Simulation summary

## Ag4AlCa2Zn3 (space group C222)
DFT (PBEsol) results
remark: doubtful
D(E) averaged from about 0.4 eV below to about 0.4 eV above EF: 0.417 states/eV per atom